We ran scalar-relativistic LDA on the Li + Pd system (two neutral atoms in free space) (lowest state found, E(AB) − E(A) − E(B)) (remark: not checked against measurements) and found that its interaction energy (0.8 Å apart) is 60.28 eV, its interaction energy (0.9 Å apart) is 36.05 eV, its interaction energy (1 Å apart) is 21.32 eV, its interaction energy (1.1 Å apart) is 12.40 eV, its interaction energy (1.2 Å apart) is 6.998 eV and its interaction energy (1.3 Å apart) is 3.686 eV. We ran scalar-relativistic Hartree-Fock on the Ti + Sn system (two neutral atoms in free space) (lowest state found, E(AB) − E(A) − E(B)) (remark: not checked against measurements) and found that its interaction energy (1.2 Å apart) is 77.59 eV, its interaction energy (1.3 Å apart) is 53.23 eV, its interaction energy (1.4 Å apart) is 36.33 eV, its interaction energy (1.5 Å apart) is 25.07 eV, its interaction energy (1.6 Å apart) is 17.53 eV and its interaction energy (1.8 Å apart) is 8.881 eV. We ran scalar-relativistic LDA on an isolated pair of neutral N and Cd atoms (lowest electronic state found, relative to the separate atoms) (remark: not checked against measurements) and found that its interaction energy (0.45 Å apart) is 938.3 eV, its interaction energy (0.5 Å apart) is 695.1 eV, its interaction energy (0.6 Å apart) is 383.0 eV, its interaction energy (0.7 Å apart) is 217.3 eV, its interaction energy (0.8 Å apart) is 128.5 eV and its interaction energy (0.9 Å apart) is 78.57 eV. When the Mn + Re system (two neutral atoms in free space) (lowest state found, E(AB) − E(A) − E(B)) is calculated with scalar-relativistic PBE0 (remark: not checked against measurements; lacks spin-orbit coupling, which matters here), the interaction energy (1.6 Å apart) is 4.166 eV, the interaction energy (1.8 Å apart) is 1.652 eV, the interaction energy (2 Å apart) is 0.432 eV and the interaction energy (2.2 Å apart) is -0.196 eV. We ran scalar-relativistic r²SCAN on the Zn + Kr system (two neutral atoms in free space) (lowest state found, E(AB) − E(A) − E(B)) (remark: not checked against measurements) and found that its interaction energy (3.25 Å apart) is 0.080 eV and its interaction energy (3.5 Å apart) is 0.032 eV. We ran scalar-relativistic r²SCAN on an isolated pair of neutral P and Au atoms (lowest electronic state found, relative to the separate atoms) (remark: not checked against measurements) and found that its interaction energy (0.25 Å apart) is 10948.2 eV, its interaction energy (0.3 Å apart) is 7008.2 eV, its interaction energy (0.35 Å apart) is 4712.8 eV, its interaction energy (0.4 Å apart) is 3277.4 eV, its interaction energy (0.45 Å apart) is 2324.9 eV and its interaction energy (0.5 Å apart) is 1681.1 eV. When the He + Ta system (two neutral atoms in free space) (lowest state found, E(AB) − E(A) − E(B)) is calculated with scalar-relativistic r²SCAN (remark: not checked against measurements; lacks spin-orbit coupling, which matters here), the interaction energy (1.2 Å apart) is 8.349 eV, the interaction energy (1.3 Å apart) is 5.207 eV, the interaction energy (1.4 Å apart) is 3.250 eV, the interaction energy (1.5 Å apart) is 2.054 eV, the interaction energy (1.6 Å apart) is 1.328 eV and the interaction energy (1.8 Å apart) is 0.641 eV. We ran scalar-relativistic CCSD(T) on the Cl + Cs system (two neutral atoms in free space) (lowest state found, E(AB) − E(A) − E(B)) (remark: not checked against measurements) and found that its interaction energy (0.4 Å apart) is 3020.3 eV, its interaction energy (0.45 Å apart) is 2203.1 eV, its interaction energy (0.5 Å apart) is 1657.7 eV, its interaction energy (0.6 Å apart) is 973.4 eV, its interaction energy (0.7 Å apart) is 591.1 eV and its interaction energy (0.8 Å apart) is 384.2 eV.